First-principles data

transition-state theory on ωB97M-V//PBE0-D3(BJ) run on gas-phase reaction Zr(NEt2)(OMe)3 → Zr(NHEt)(OMe)3 + C2H4 (remark: not checked against measurements) finished: log10 of the high-pressure rate constant in s⁻¹ (200 °C) = -17.2, log10 of the high-pressure rate constant in s⁻¹ (300 °C) = -11.8, log10 of the high-pressure rate constant in s⁻¹ (400 °C) = -8.0
transition-state theory on CCSD(T)//PBE0-D3(BJ) run on gas-phase reaction In(tBu)Cl2 → InHCl2 + Me2C=CH2 (remark: not checked against measurements) finished: log10 of the high-pressure rate constant in s⁻¹ (200 °C) = -11.3, log10 of the high-pressure rate constant in s⁻¹ (300 °C) = -7.1, log10 of the high-pressure rate constant in s⁻¹ (400 °C) = -4.1
transition-state theory on PBE0-D3(BJ) run on gas-phase reaction Si(nPr)4 → SiH(nPr)3 + propene (remark: not checked against measurements) finished: log10 of the high-pressure rate constant in s⁻¹ (200 °C) = -24.0, log10 of the high-pressure rate constant in s⁻¹ (300 °C) = -17.4, log10 of the high-pressure rate constant in s⁻¹ (400 °C) = -12.7
transition-state theory on PBE0-D3(BJ) run on gas-phase reaction TeH(NMe2) → Te + HNMe2 (remark: not checked against measurements; the products need a change of spin) finished: log10 of the high-pressure rate constant in s⁻¹ (200 °C) = -1.6, log10 of the high-pressure rate constant in s⁻¹ (300 °C) = 0.9, log10 of the high-pressure rate constant in s⁻¹ (400 °C) = 2.7
transition-state theory on CCSD(T)//PBE0-D3(BJ) run on gas-phase reaction Zr(NEt2)(OMe)3 → ZrH(OMe)3 + EtN=CHMe (remark: not checked against measurements; the saddle lies below the separated products) finished: log10 of the high-pressure rate constant in s⁻¹ (200 °C) = -5.1, log10 of the high-pressure rate constant in s⁻¹ (300 °C) = -2.0, log10 of the high-pressure rate constant in s⁻¹ (400 °C) = 0.3
transition-state theory on r²SCAN-D4//ωB97M-V run on gas-phase reaction Zr(MeCp)Et3 → Zr(MeCp)HEt2 + C2H4 (remark: not checked against measurements; the saddle lies below the separated products) finished: log10 of the high-pressure rate constant in s⁻¹ (200 °C) = 1.3, log10 of the high-pressure rate constant in s⁻¹ (300 °C) = 3.3, log10 of the high-pressure rate constant in s⁻¹ (400 °C) = 4.7
transition-state theory on r²SCAN-D4//PBE0-D3(BJ) run on gas-phase reaction SnCl3(OEt) → SnCl3(OH) + C2H4 (remark: not checked against measurements) finished: log10 of the high-pressure rate constant in s⁻¹ (200 °C) = -10.4, log10 of the high-pressure rate constant in s⁻¹ (300 °C) = -6.0, log10 of the high-pressure rate constant in s⁻¹ (400 °C) = -3.0
transition-state theory on r²SCAN-D4//PBE0-D3(BJ) run on gas-phase reaction TaH(OEt)4 → Ta(OEt)3 + EtOH (remark: not checked against measurements; the saddle lies below the separated products) finished: log10 of the high-pressure rate constant in s⁻¹ (200 °C) = -12.4, log10 of the high-pressure rate constant in s⁻¹ (300 °C) = -7.9, log10 of the high-pressure rate constant in s⁻¹ (400 °C) = -4.7
transition-state theory on PBE0-D3(BJ) run on gas-phase reaction Ge(nBu)Cl3 → GeHCl3 + C4H8, C4H8: 1-butene (remark: not checked against measurements) finished: log10 of the high-pressure rate constant in s⁻¹ (200 °C) = -22.2, log10 of the high-pressure rate constant in s⁻¹ (300 °C) = -16.0, log10 of the high-pressure rate constant in s⁻¹ (400 °C) = -11.6
transition-state theory on CCSD(T)//PBE0-D3(BJ) run on gas-phase reaction PH2(NEt2) → PH + HNEt2 (remark: not checked against measurements; the products need a change of spin) finished: log10 of the high-pressure rate constant in s⁻¹ (200 °C) = -10.3, log10 of the high-pressure rate constant in s⁻¹ (300 °C) = -6.2, log10 of the high-pressure rate constant in s⁻¹ (400 °C) = -3.2
transition-state theory on PBE0-D3(BJ) run on gas-phase reaction Zn(NHMe)2 → ZnH(NHMe) + HN=CH2 (remark: not checked against measurements) finished: log10 of the high-pressure rate constant in s⁻¹ (200 °C) = -7.0, log10 of the high-pressure rate constant in s⁻¹ (300 °C) = -3.4, log10 of the high-pressure rate constant in s⁻¹ (400 °C) = -1.0
transition-state theory on r²SCAN-D4//PBE0-D3(BJ) run on gas-phase reaction Hf(NiPr2)(OMe)3 → HfH(OMe)3 + iPrN=CMe2 (remark: not checked against measurements; the saddle lies below the separated products) finished: log10 of the high-pressure rate constant in s⁻¹ (200 °C) = -4.6, log10 of the high-pressure rate constant in s⁻¹ (300 °C) = -1.5, log10 of the high-pressure rate constant in s⁻¹ (400 °C) = 0.7
transition-state theory on PBE0-D3(BJ) run on gas-phase reaction InMe2(OiPr) → InMe2(OH) + propene (remark: not checked against measurements) finished: log10 of the high-pressure rate constant in s⁻¹ (200 °C) = -13.5, log10 of the high-pressure rate constant in s⁻¹ (300 °C) = -8.7, log10 of the high-pressure rate constant in s⁻¹ (400 °C) = -5.3
transition-state theory on CCSD(T)//PBE0-D3(BJ) run on the gas-phase reaction ZnMe(O2CH) → ZnHMe + CO2 (remark: not checked against measurements) finished: log10 of the high-pressure rate constant in s⁻¹ (200 °C) = -3.4, log10 of the high-pressure rate constant in s⁻¹ (300 °C) = -0.4, log10 of the high-pressure rate constant in s⁻¹ (400 °C) = 1.7
transition-state theory on PBE0-D3(BJ) run on gas-phase reaction SiH3(NHEt) → SiH2 + EtNH2 (remark: not checked against measurements; the saddle lies below the separated products) finished: log10 of the high-pressure rate constant in s⁻¹ (200 °C) = -17.3, log10 of the high-pressure rate constant in s⁻¹ (300 °C) = -12.0, log10 of the high-pressure rate constant in s⁻¹ (400 °C) = -8.2
transition-state theory on CCSD(T)//PBE0-D3(BJ) run on gas-phase reaction Mg(OMe)2 → MgH(OMe) + HCHO (remark: not checked against measurements; the saddle lies below the separated products) finished: log10 of the high-pressure rate constant in s⁻¹ (200 °C) = -4.3, log10 of the high-pressure rate constant in s⁻¹ (300 °C) = -1.0, log10 of the high-pressure rate constant in s⁻¹ (400 °C) = 1.4